Calculated properties

HfSn3O6 (space group P4/mmm), at 2 GPa by PBEsol → V/N 13 Å3/atom
HfTi3O8 (space group Immm), +3.6% equibiaxial strain in (001) by PBE → V/N 12 Å3/atom
Gd3Nd2Sb3 (space group P63/mcm) by PBE+U → V/N 30 Å3/atom
CsKMgSe2 (space group P-4m2) by SevenNet-0+D3(BJ) (machine-learned potential) → V/N 35 Å3/atom